DFT results

crystal & space group & system & method & surface energy [J/m^2] \\
\hline
HfZr$_{4}$C$_{4}$ & P-1 & (011) surface & DFT (r2SCAN) & 2.54 \\